First-principles data

Compound  Space group  System  Functional  Remark  Substitution energy E_sub [eV]
double perovskite Bi₂MnNiO₆  P2₁/c  substitutional Sn on the Bi site, 1 out of 8  BEEF-vdW  doubtful: it includes the strain energy of another functional's geometry  0.34